Calculated properties

Task: estimate the PET-OMat-S+D3(BJ) (machine-learned potential) result for MgCd6SeTe6 (R3m) (remark: without LO-TO splitting).
Answer: highest zone-center phonon 258 cm-1

Task: estimate the PET-OMAD-S (machine-learned potential) result for Ba2SrCaS4 (P2/m) (+0.75% uniaxial strain along [100]) (remark: without LO-TO splitting).
Answer: highest zone-center phonon 243 cm-1

Q: What does PBEsol give for Mg2Cd3S4Te (R3m) (remark: without LO-TO splitting)?
A: The highest zone-center phonon is 372 cm-1.

Task: estimate the PBEsol result for Ba2AlNbO6 (Fm-3m) (at 3 GPa) (remark: without LO-TO splitting).
Answer: highest zone-center phonon 778 cm-1

Task: estimate the PBEsol result for Al2NP (P3m1) (+0.8% biaxial strain in the (11-20) plane) (remark: without LO-TO splitting).
Answer: highest zone-center phonon 633 cm-1

Task: estimate the SevenNet-0 (machine-learned potential) result for ZrTiAs2O (C2/m) (remark: without LO-TO splitting).
Answer: highest zone-center phonon 569 cm-1

Q: What does HSE06 give for Nb2Pt3 (I4/mmm) (remark: without LO-TO splitting)?
A: The highest zone-center phonon is 228 cm-1.

Task: estimate the r2SCAN+D3(BJ) result for pyrite-type SiN2 (remark: without LO-TO splitting).
Answer: highest zone-center phonon 1029 cm-1